{"formula": "silicon", "case": "pair made of a sulfur substitutional and the oxygen interstitial, charge +1, spin 1/2, about C1 symmetry, nucleus: Si with 3 Si at 2.31 to 2.32 Å, with the most spin", "xc": "HSE06", "Voronoi spin population of the atom [electrons]": 0.468, "integrated s spin density inside the atomic PAW sphere [electrons]": 0.023, "PAW-sphere p spin population of the atom [electrons]": 0.168, "atomic d spin population ρd (PAW sphere) [electrons]": -0.001}